DFT results

Within GGA-PBEsol, Al2TaAsO8 [Cmmm, orthorhombic] (remark: doubtful) is found to have a mean electronic dielectric constant ε_∞ of 4.588 and an orientationally averaged refractive index in the long-wavelength limit of 2.142.